Relaxed structures from a DFT study of Ca on Ga's site at the threading screw (c-type) dislocation in GaN (P63mc)

They can include metastable forms and reference structures, such as a clean host or a free molecule. Learned potentials proposed many of the starting structures, and made any amorphous part.

The defect in the dipole's cell (CaGa335N336, charge -1), relaxed in r2SCAN:
672
Lattice="17.5781 -19.2567 2.5678 20.6375 19.2567 -2.5087 0 0 10.3674" pbc="T T T"
N 15.384 13.295 -1.404
N 16.968 10.53 -1.345
N 23.315 10.564 -1.3
N 24.899 13.332 -1.288
N 20.144 10.546 -1.245
N 18.559 13.301 -1.198
N 21.729 13.321 -1.163
N 20.128 16.081 -0.957
N 23.3 16.094 -0.992
Ga 13.749 8.701 -0.922
Ga 26.513 8.741 -0.874
Ga 15.347 11.454 -0.809
Ga 15.341 5.95 -0.659
Ga 24.912 5.99 -0.667
Ga 16.94 8.702 -0.686
Ga 23.325 8.729 -0.661
Ga 24.923 11.481 -0.726
Ga 20.134 8.714 -0.597
Ga 18.539 11.453 -0.624
Ga 21.731 11.47 -0.597
Ga 16.943 14.201 -0.591
Ga 18.537 5.963 -0.508
Ga 21.727 5.977 -0.508
Ga 20.131 14.212 -0.467
Ga 23.323 14.223 -0.509
Ga 16.948 3.214 -0.325
Ga 20.137 3.225 -0.276
Ga 23.319 3.243 -0.34
Ga 18.522 16.956 -0.254
N 4.253 3.242 -0.25
Ga 21.708 16.965 -0.229
Ga 12.196 0.464 0.023
Ga 15.38 0.469 -0.006
Ga 18.56 0.471 0.006
Ga 21.727 0.483 0.014
Ga 24.866 0.513 -0.012
N 7.497 3.231 0.06
N 32.819 3.211 0.075
N 9.264 0.39 0.236
Ga 2.636 2.288 0.232
Ga 23.378 -2.266 0.376
Ga 5.83 2.287 0.354
Ga 34.467 2.254 0.39
N 28.25 -3.176 0.465
Ga 13.824 -2.281 0.486
N 9.052 5.949 0.501
N 31.236 5.965 0.502
Ga 26.561 -2.25 0.598
Ga 31.245 2.146 0.641
N 29.599 3.199 0.677
N 10.619 8.7 0.691
Ga 24.979 -5.019 0.775
N 8.95 -3.144 0.781
N 10.738 3.213 0.809
N 29.66 8.73 0.754
N 7.433 -5.921 0.926
Ga 12.245 -5.02 0.915
Ga 10.635 -2.242 0.943
Ga 9.05 2.386 0.874
Ga 7.394 5.032 0.873
Ga 32.874 5.009 0.879
N 12.22 5.942 0.97
N 28.067 5.963 0.958
N 13.791 8.691 1.034
Ga 26.569 -7.782 1.072
N 31.387 -3.168 1.129
Ga 8.986 7.779 1.147
N 26.486 8.732 1.081
N 15.394 11.428 1.144
Ga 10.652 -7.766 1.153
Ga 28.154 -5.001 1.166
N 24.902 11.496 1.229
N 5.819 -3.163 1.319
N 26.489 3.172 1.345
Ga 29.72 5.002 1.34
N 15.369 5.917 1.297
N 24.899 5.955 1.287
N 16.964 8.68 1.267
N 23.314 8.719 1.292
N 18.562 11.444 1.328
Ga 29.742 -7.785 1.436
Ga 9.065 -4.982 1.37
N 13.796 3.136 1.439
Ga 10.581 5.024 1.39
N 18.548 5.929 1.446
N 21.726 5.944 1.446
N 20.14 8.697 1.355
N 21.73 11.476 1.356
N 16.998 14.186 1.36
N 23.316 14.252 1.445
Ga 7.478 -7.767 1.508
N 34.547 -3.187 1.49
Ga 29.736 -2.193 1.516
Ga 12.162 7.786 1.533
N 20.148 14.231 1.487
N 16.966 3.164 1.631
N 23.325 3.182 1.616
Ga 28.116 7.8 1.562
Ga 13.756 10.534 1.638
Ga 31.332 -5.027 1.67
N 7.166 -0.371 1.666
N 28.215 0.35 1.742
N 20.146 3.178 1.68
Ga 26.524 10.566 1.725
N 18.564 16.993 1.7
N 21.727 17.002 1.724
Ga 5.878 -5.029 1.789
N 4.172 -0.39 1.807
N 32.902 -0.382 1.844
Ga 28.132 2.292 1.844
Ga 26.527 5.049 1.825
Ga 15.345 7.781 1.836
Ga 15.373 13.25 1.825
Ga 7.399 -2.252 1.893
N 1.036 -0.409 1.851
N 36.09 -0.413 1.902
N 15.408 0.395 1.95
N 24.956 0.412 1.947
Ga 13.748 5.027 1.867
Ga 24.93 7.808 1.856
Ga 16.952 10.521 1.886
Ga 23.336 10.558 1.93
Ga 24.932 13.318 1.94
N 12.249 0.29 1.978
N 18.579 0.418 1.962
N 21.761 0.425 1.97
Ga 18.543 7.787 1.996
Ga 21.739 7.8 2.004
Ga 20.146 10.537 1.986
Ga 18.557 13.266 2.031
Ga 32.925 -2.303 2.107
N 29.492 -0.303 2.088
Ga 12.227 2.22 2.055
Ga 16.946 5.041 2.097
Ga 23.335 5.056 2.088
Ga 21.739 13.299 2.066
Ga 4.252 -2.278 2.189
N 2.623 2.354 2.189
Ga 20.142 5.049 2.164
Ga 23.329 16.057 2.236
N 15.405 -16.027 2.308
N 18.617 -16.02 2.253
N 17.012 -2.337 2.28
N 20.201 -2.327 2.26
N 23.402 -2.327 2.335
Ga 8.807 0.345 2.311
Ga 15.377 2.288 2.319
Ga 24.938 2.31 2.283
N 5.807 2.381 2.304
N 34.448 2.36 2.349
Ga 20.138 16.041 2.272
N 13.835 -2.361 2.437
Ga 18.559 2.3 2.398
Ga 21.747 2.307 2.396
N 17.006 -13.288 2.512
N 20.215 -13.284 2.514
N 18.611 -5.071 2.487
N 21.807 -5.066 2.531
N 18.61 -10.548 2.612
N 17.013 -7.81 2.637
N 20.212 -7.808 2.618
N 15.418 -5.079 2.59
N 26.633 -2.361 2.572
Ga 2.607 0.463 2.589
Ga 5.721 0.475 2.586
N 13.8 -13.285 2.684
N 23.427 -13.29 2.692
N 15.408 -10.548 2.698
N 21.816 -10.547 2.685
N 25.003 -5.06 2.731
Ga 17 -0.453 2.701
Ga 20.175 -0.446 2.702
Ga 23.36 -0.436 2.725
Ga 26.56 -0.445 2.732
Ga 34.497 0.447 2.651
Ga 31.381 0.478 2.745
Ga 37.663 0.453 2.66
N 31.227 2.368 2.697
Ga 17.019 -16.976 2.801
N 13.814 -7.814 2.806
N 23.411 -7.805 2.752
Ga 13.843 -0.459 2.755
N 8.965 2.271 2.83
N 7.423 5.06 2.826
N 32.849 5.08 2.835
N 25.015 -10.555 2.914
N 12.203 -10.536 2.928
N 12.233 -5.09 2.868
N 10.681 -2.421 2.902
N 26.598 -7.811 3.027
Ga 18.613 -3.201 2.979
Ga 21.798 -3.191 3.011
Ga 4.203 3.213 2.977
Ga 15.423 -14.234 3.14
Ga 18.61 -14.223 3.065
Ga 21.795 -14.22 3.149
N 10.612 -7.77 3.11
N 28.193 -5.093 3.122
Ga 15.442 -3.21 3.071
Ga 10.717 -0.535 3.109
N 9.031 7.765 3.105
Ga 17.019 -11.473 3.246
Ga 20.203 -11.466 3.243
Ga 17.028 -5.96 3.209
Ga 20.207 -5.952 3.183
Ga 24.994 -3.173 3.179
Ga 32.856 3.187 3.232
Ga 18.615 -8.713 3.261
Ga 21.797 -8.708 3.323
Ga 23.388 -5.945 3.306
N 9.014 -4.991 3.331
Ga 7.377 3.18 3.272
N 29.642 5.009 3.307
Ga 13.832 -11.468 3.406
Ga 23.385 -11.469 3.402
Ga 15.433 -8.718 3.352
N 29.785 -7.809 3.392
Ga 13.854 -5.974 3.392
Ga 12.303 -3.24 3.369
N 10.626 4.97 3.352
Ga 24.973 -8.715 3.534
N 7.436 -7.754 3.465
N 29.909 -2.532 3.451
N 12.203 7.749 3.491
N 28.07 7.793 3.517
Ga 12.241 -8.706 3.584
Ga 26.553 -5.962 3.595
N 31.419 -5.106 3.618
N 13.789 10.521 3.594
Ga 10.653 -11.474 3.702
Ga 10.657 -5.934 3.735
N 5.85 -4.98 3.747
Ga 28.179 -3.262 3.681
Ga 8.979 5.926 3.726
Ga 31.287 5.937 3.729
N 26.491 10.564 3.679
N 27.959 2.251 3.804
N 13.793 4.984 3.825
N 26.458 5.039 3.78
N 15.375 7.759 3.792
N 24.897 7.801 3.81
N 16.969 10.525 3.839
N 15.382 13.285 3.779
Ga 9.065 -8.697 3.914
Ga 28.15 -8.715 3.861
N 7.434 -2.171 3.852
Ga 29.663 3.15 3.894
N 18.553 7.774 3.949
Ga 10.573 8.7 3.919
N 20.151 10.536 3.938
N 23.319 10.559 3.883
N 24.903 13.327 3.895
Ga 29.75 -5.972 4.018
Ga 9.082 -3.165 3.986
N 33.032 -2.35 4.041
N 12.239 2.176 4
Ga 10.563 3.138 4.001
N 23.302 5.038 4.041
N 21.728 7.789 3.956
Ga 29.702 8.718 3.979
N 18.574 13.276 3.984
N 21.735 13.315 4.02
N 4.264 -2.232 4.144
N 16.963 5.01 4.051
N 20.136 5.025 4.117
Ga 7.481 -5.931 4.153
Ga 29.712 -0.762 4.151
N 24.866 2.28 4.233
Ga 12.152 5.932 4.198
Ga 28.108 5.959 4.165
N 20.142 16.07 4.226
N 23.307 16.09 4.191
N 15.378 2.246 4.272
N 21.718 2.275 4.349
Ga 13.748 8.697 4.262
Ga 26.521 8.726 4.305
Ga 31.395 -3.306 4.373
N 18.551 2.264 4.351
Ga 15.345 11.447 4.374
Ga 5.901 -3.176 4.543
N 2.66 0.505 4.54
N 5.857 0.538 4.518
Ga 15.341 5.949 4.524
Ga 24.92 5.984 4.515
Ga 16.94 8.699 4.497
Ga 23.33 8.725 4.521
Ga 24.927 11.475 4.456
N 34.544 0.516 4.584
N 37.698 0.497 4.611
Ga 26.507 3.248 4.575
Ga 20.138 8.708 4.587
Ga 18.546 11.438 4.561
Ga 21.735 11.465 4.586
Ga 16.958 14.158 4.602
Ga 34.555 -3.275 4.725
N 13.773 -0.509 4.711
N 16.968 -0.491 4.655
N 20.143 -0.485 4.654
N 23.288 -0.485 4.674
N 26.356 -0.504 4.675
N 31.327 0.18 4.651
Ga 13.739 3.201 4.661
Ga 18.537 5.961 4.675
Ga 21.73 5.974 4.675
Ga 20.136 14.204 4.716
Ga 23.327 14.22 4.674
N 17.009 -16.912 4.759
Ga 23.319 3.24 4.841
N 18.592 -3.228 4.934
Ga 7.51 -0.403 4.904
Ga 27.973 0.488 4.905
N 4.253 3.243 4.934
Ga 16.948 3.213 4.858
Ga 20.137 3.224 4.908
Ga 18.532 16.947 4.915
N 18.608 -14.173 5.019
N 15.389 -3.232 5.027
N 21.792 -3.227 4.967
Ga 33.001 -0.596 5.004
Ga 4.266 -0.448 5.04
Ga 21.715 16.963 4.953
N 15.411 -14.179 5.096
N 21.804 -14.166 5.102
N 20.208 -5.966 5.137
N 24.996 -3.227 5.139
Ga 1.069 -0.46 5.079
Ga 36.101 -0.466 5.138
N 10.466 -0.405 5.089
N 17.009 -11.441 5.2
N 20.21 -11.438 5.196
N 18.61 -8.703 5.214
N 17.004 -5.966 5.162
Ga 12.196 0.463 5.206
Ga 15.379 0.468 5.178
Ga 18.558 0.471 5.189
Ga 21.722 0.482 5.196
Ga 24.858 0.506 5.167
N 7.497 3.232 5.243
N 32.84 3.306 5.217
N 15.406 -8.701 5.305
N 21.813 -8.706 5.277
N 13.796 -5.962 5.348
N 23.412 -5.969 5.263
N 12.167 -3.206 5.333
N 23.411 -11.45 5.356
N 13.807 -11.437 5.359
N 9.266 0.391 5.419
Ga 2.635 2.289 5.416
Ga 15.414 -16.063 5.545
Ga 18.601 -16.051 5.481
N 12.2 -8.701 5.54
N 25.012 -8.723 5.491
Ga 17.003 -2.283 5.509
Ga 20.188 -2.279 5.488
Ga 5.83 2.288 5.538
N 26.608 -5.973 5.554
N 28.203 -3.214 5.635
Ga 23.372 -2.267 5.56
Ga 34.451 2.251 5.579
Ga 17.016 -13.303 5.741
Ga 20.196 -13.296 5.743
N 10.608 -11.465 5.662
N 10.593 -5.934 5.694
Ga 18.61 -5.034 5.717
Ga 13.823 -2.282 5.669
N 9.053 5.951 5.685
N 31.226 5.977 5.698
Ga 18.61 -10.544 5.842
N 28.196 -8.733 5.819
Ga 20.205 -7.787 5.848
Ga 15.426 -5.037 5.82
Ga 21.795 -5.03 5.76
Ga 26.547 -2.245 5.784
Ga 13.836 -13.3 5.891
Ga 23.378 -13.302 5.918
Ga 15.428 -10.544 5.924
Ga 21.794 -10.543 5.914
N 9.022 -8.699 5.87
Ga 17.021 -7.789 5.867
N 29.474 3.298 5.854
N 10.62 8.705 5.875
N 29.651 8.741 5.937
Ga 13.834 -7.79 6.035
Ga 23.39 -7.787 5.981
N 29.787 -5.964 5.976
Ga 24.975 -5.021 5.958
N 8.951 -3.146 5.965
N 10.739 3.215 5.992
Ga 24.979 -10.555 6.142
N 7.434 -5.925 6.11
Ga 12.244 -5.022 6.099
Ga 10.635 -2.242 6.126
Ga 9.05 2.387 6.058
Ga 31.261 2.849 6.126
Ga 7.395 5.034 6.057
Ga 32.928 5.119 6.086
N 28.012 6.013 6.122
Ga 12.239 -10.546 6.154
N 12.22 5.945 6.154
N 13.791 8.696 6.218
Ga 10.651 -7.77 6.336
Ga 26.565 -7.788 6.258
N 31.359 -3.17 6.308
Ga 8.987 7.782 6.331
N 26.469 8.751 6.26
N 15.391 11.437 6.328
Ga 28.141 -5.015 6.357
N 24.896 11.503 6.411
N 5.822 -3.165 6.502
N 26.453 3.193 6.534
N 15.367 5.92 6.481
N 24.883 5.966 6.47
N 16.962 8.684 6.451
N 20.136 8.703 6.54
N 23.307 8.725 6.475
N 18.557 11.454 6.514
N 21.726 11.479 6.54
Ga 29.74 -7.79 6.619
Ga 9.065 -4.984 6.553
N 13.795 3.137 6.622
Ga 10.582 5.026 6.574
Ga 29.639 5.113 6.554
N 18.545 5.933 6.63
N 21.718 5.95 6.629
N 16.985 14.21 6.556
N 23.312 14.254 6.629
Ga 7.479 -7.771 6.691
N 34.582 -3.263 6.677
Ga 29.656 -2.226 6.696
Ga 12.162 7.789 6.717
Ga 28.094 7.834 6.749
N 20.144 14.232 6.67
Ga 31.328 -5.03 6.846
N 7.17 -0.372 6.849
N 16.963 3.166 6.815
N 23.307 3.191 6.798
Ga 13.755 10.54 6.822
N 33.218 -0.574 6.894
N 28.03 0.335 6.886
N 20.139 3.181 6.863
Ga 26.517 10.577 6.909
N 18.562 16.991 6.872
N 21.723 17.002 6.908
Ga 5.88 -5.031 6.973
N 1.062 -0.411 7.032
N 4.181 -0.391 6.99
Ga 26.503 5.065 7.017
Ga 15.344 7.783 7.02
Ga 24.921 7.817 7.041
Ga 15.368 13.26 7.011
Ga 7.401 -2.253 7.076
N 36.16 -0.418 7.089
N 15.406 0.396 7.133
N 18.573 0.419 7.145
N 24.904 0.422 7.128
Ga 28.058 2.279 7.059
Ga 13.748 5.029 7.051
Ga 16.949 10.527 7.07
Ga 23.332 10.562 7.114
Ga 24.929 13.322 7.124
N 12.248 0.291 7.161
N 21.742 0.428 7.152
Ga 12.226 2.221 7.239
Ga 18.541 7.79 7.179
Ga 21.734 7.805 7.187
Ga 20.141 10.543 7.17
Ga 18.548 13.281 7.217
Ga 32.972 -2.365 7.298
N 29.208 -0.395 7.273
Ga 16.944 5.042 7.281
Ga 20.137 5.052 7.347
Ga 23.324 5.063 7.272
Ga 21.735 13.302 7.25
N 18.615 -16.019 7.437
Ga 4.256 -2.28 7.372
N 20.199 -2.327 7.444
Ca 31.31 0.42 7.365
N 2.627 2.354 7.373
Ga 23.325 16.058 7.419
N 15.395 -16.022 7.504
N 17.011 -2.336 7.464
N 23.396 -2.326 7.52
Ga 8.81 0.346 7.493
Ga 15.375 2.289 7.502
Ga 24.909 2.317 7.466
N 34.431 2.328 7.54
N 5.81 2.381 7.488
Ga 20.131 16.041 7.453
N 13.835 -2.36 7.621
Ga 18.554 2.301 7.581
Ga 21.736 2.31 7.579
N 17.011 -13.284 7.696
N 20.217 -13.283 7.697
N 18.612 -5.07 7.67
N 21.808 -5.066 7.715
N 13.825 -13.248 7.85
N 18.613 -10.546 7.795
N 17.016 -7.806 7.819
N 20.214 -7.807 7.802
N 15.418 -5.078 7.773
N 26.621 -2.344 7.764
Ga 34.538 0.394 7.845
Ga 2.62 0.463 7.773
Ga 5.726 0.475 7.77
Ga 37.697 0.452 7.847
N 23.428 -13.288 7.876
N 15.417 -10.536 7.878
N 21.818 -10.546 7.869
N 23.413 -7.803 7.936
N 25.005 -5.058 7.913
Ga 13.842 -0.458 7.939
Ga 16.997 -0.453 7.885
Ga 20.165 -0.446 7.886
Ga 23.334 -0.434 7.908
Ga 26.491 -0.436 7.925
Ga 17.016 -16.976 7.986
N 13.815 -7.811 7.989
N 8.966 2.272 8.013
N 31.191 2.645 7.963
N 7.424 5.061 8.01
N 32.883 5.119 8.034
N 12.203 -10.529 8.112
N 25.018 -10.549 8.098
N 12.233 -5.089 8.051
N 10.68 -2.42 8.086
Ga 18.613 -14.222 8.248
N 26.605 -7.794 8.214
Ga 18.612 -3.201 8.163
Ga 21.795 -3.192 8.195
Ga 4.205 3.214 8.161
Ga 15.43 -14.226 8.323
Ga 21.797 -14.219 8.333
N 10.61 -7.767 8.293
N 28.209 -5.041 8.318
Ga 15.441 -3.209 8.254
Ga 10.717 -0.534 8.294
N 9.033 7.767 8.289
Ga 17.022 -11.469 8.43
Ga 20.206 -11.465 8.427
Ga 18.617 -8.711 8.445
Ga 17.029 -5.957 8.392
Ga 20.208 -5.952 8.367
Ga 24.994 -3.174 8.361
Ga 15.438 -8.709 8.535
Ga 21.799 -8.707 8.507
Ga 23.391 -5.944 8.49
N 9.012 -4.989 8.514
Ga 7.379 3.181 8.456
Ga 32.892 3.222 8.503
N 10.627 4.971 8.536
N 29.6 5.107 8.499
Ga 23.387 -11.465 8.586
Ga 13.846 -11.44 8.591
N 29.786 -7.797 8.577
N 7.433 -7.749 8.649
Ga 13.854 -5.971 8.575
Ga 12.302 -3.239 8.553
Ga 24.979 -8.707 8.718
N 29.97 -2.423 8.661
N 12.204 7.751 8.675
N 28.056 7.824 8.704
Ga 12.241 -8.698 8.768
Ga 26.567 -5.938 8.779
N 31.42 -5.083 8.798
N 13.792 10.526 8.778
Ga 10.648 -11.449 8.89
Ga 10.656 -5.931 8.919
N 5.848 -4.978 8.931
Ga 28.223 -3.193 8.878
Ga 8.98 5.928 8.91
Ga 31.292 5.956 8.911
N 26.485 10.576 8.864
Ga 28.153 -8.708 9.046
N 7.433 -2.17 9.035
N 27.969 2.281 8.995
N 13.794 4.985 9.009
N 26.452 5.057 8.97
N 15.376 7.761 8.975
N 24.892 7.809 8.995
Ga 9.063 -8.687 9.099
Ga 29.645 3.254 9.089
N 18.552 7.777 9.132
N 21.724 7.793 9.14
Ga 10.574 8.702 9.102
Ga 29.755 -5.957 9.201
Ga 9.081 -3.164 9.17
N 12.24 2.177 9.184
Ga 10.564 3.139 9.185
N 16.963 5.011 9.235
N 23.298 5.041 9.225
Ga 29.701 8.726 9.164
Ga 7.479 -5.927 9.338
N 33.001 -2.268 9.261
N 4.261 -2.231 9.328
Ga 29.762 -0.615 9.313
N 20.134 5.027 9.3
N 24.866 2.285 9.417
Ga 12.153 5.934 9.381
Ga 28.089 5.999 9.373
N 15.378 2.247 9.456
N 18.552 2.265 9.535
N 21.719 2.276 9.533
Ga 31.404 -3.286 9.561
Ga 5.899 -3.175 9.728
N 2.657 0.504 9.726
N 5.856 0.537 9.702
N 16.97 -0.491 9.84
N 20.146 -0.483 9.84
N 31.301 0.492 9.835
N 34.516 0.483 9.81
N 37.691 0.495 9.801
Ga 13.74 3.201 9.845
Ga 26.503 3.256 9.755
N 17.015 -16.912 9.943
Ga 34.532 -3.227 9.905
N 13.773 -0.508 9.895
N 23.297 -0.481 9.861
N 26.384 -0.483 9.884
N 18.595 -3.226 10.118
Ga 7.509 -0.403 10.089
Ga 27.996 0.499 10.122
N 18.612 -14.171 10.202
N 15.39 -3.231 10.21
N 21.797 -3.225 10.151
Ga 32.864 -0.46 10.214
Ga 4.264 -0.449 10.225
N 15.412 -14.179 10.277
N 21.806 -14.165 10.286
N 17.006 -5.963 10.346
N 20.21 -5.964 10.321
N 25.006 -3.224 10.322
Ga 1.065 -0.462 10.264
Ga 36.095 -0.479 10.313
N 10.465 -0.405 10.274
N 17.011 -11.44 10.384
N 20.212 -11.437 10.38
N 18.611 -8.702 10.398
N 23.416 -5.966 10.447
N 13.817 -11.422 10.544
N 23.413 -11.448 10.54
N 15.41 -8.695 10.489
N 21.815 -8.705 10.461
N 13.797 -5.959 10.531
N 12.167 -3.204 10.516
Ga 15.41 -16.071 10.716
Ga 18.605 -16.049 10.665
N 12.202 -8.694 10.724
N 25.016 -8.718 10.674
N 26.618 -5.96 10.737
Ga 17.005 -2.283 10.693
Ga 20.191 -2.279 10.672
N 10.611 -11.446 10.844
Ga 17.018 -13.305 10.924
Ga 20.198 -13.295 10.927
N 10.592 -5.931 10.878
Ga 18.612 -5.033 10.901
Ga 21.797 -5.029 10.944
Ga 18.611 -10.544 11.026
N 28.2 -8.728 11.003
Ga 20.206 -7.787 11.032
Ga 15.427 -5.036 11.004
Ga 13.858 -13.278 11.099
Ga 23.379 -13.3 11.102
Ga 15.435 -10.536 11.112
Ga 21.796 -10.542 11.098
N 9.021 -8.691 11.055
Ga 17.024 -7.786 11.051
Ga 13.836 -7.787 11.22
Ga 23.392 -7.786 11.165
N 29.797 -5.956 11.158
Ga 24.98 -10.552 11.325
Ga 12.243 -10.537 11.34
